[HSE06] Cd4ZnHgS6 (Cm, No. 8): optical transition energy (median) = 6.521 eV
[HSE06] Ga3Al3P5Sb (Cm, No. 8), Ge dopant on an Al site (site 1 of 3), 1 out of 9: calculated widest DOS gap near the Fermi level E_F = 1.180 eV, calculated HOMO-LUMO gap = 0.000 eV
[PBEsol+SOC] corundum (Al2O3), Au dopant on an Al site, 1 out of 16: total magnetic moment per cell = 1.963 μB, maximum local spin moment = 0.850 μB, max. abs. orbital moment on a single atom = 0.277 μB
[r²SCAN+rVV10] Ni5Si2 (Cccm, No. 66), neutral vacancy on the Si sublattice, 28 atoms/cell: density of states N(E) averaged over approximately E_F ± 0.4 eV = 0.713 states/eV per atom
[BEEF-vdW] BaZnP2O7 (P-1, No. 2), Rb dopant on a Ba site, 1 out of 4: total magnetic moment per cell = 0.999 μB, maximum local spin moment = 0.075 μB
[LDA] orthorhombic CsMnO4(001), film 11.9 angstroms in thickness (remark: doubtful: it includes the strain energy of another functional's geometry): surface energy σ = 0.16 J/m2
[PET-MAD-S 1.6 (machine-learned potential)] In2Ga2As3Sb (Pmm2, No. 25), Hg dopant on a Ga site (next to 4 As), 1 out of 8: energy of substitution = 1.00 eV
[r²SCAN] Cs2PdH4(100) (P4_2/mnm, No. 136), film 6.1 angstroms in thickness: valence band maximum below the vacuum level = 4.14 eV
[r²SCAN] Pd12CuSn3 (P4/mmm), Ge substituting for Sn (site 1 of 2), 1 in 6: density of states N(E) averaged over approximately E_F ± 0.4 eV = 0.613 states/eV per atom
[optB88-vdW] In3Al3NP5 (P3m1, No. 156), Fe dopant on an Al site (site 1 of 3), 1 out of 9 (remark: doubtful: it includes the strain energy of another functional's geometry): energy of substitution = 2.53 eV
[LDA] PuRh3(111) (Pm-3m, No. 221), film 4.5 angstroms in thickness: density of states N(E) averaged over approximately E_F ± 0.2 eV = 3.961 states/eV per atom
[PBEsol] TiGaAl (I41/amd), (001) surface, 12.0 Å film: work function φ = 4.25 eV